Calculated properties

Within B3LYP-D4/C-PCM with 12 explicit outer waters, aqueous [Bi(NO3)(OH)(H2O)5]⁺ (pentagonal bipyramidal, singlet, ligand bound by 1 O; ligand, in any protonation state: nitrate) (remark: a species may have a lower form) is found to have a mean bond length from Bi to the ligand's O of 2.864 Å, a mean bond length from Bi to hydroxide of 2.163 Å, a mean bond length from Bi to water of 2.526 Å, a number of hydrogen bonds donated to the outer waters of 9 and a number of hydrogen bonds accepted from the outer waters of 6.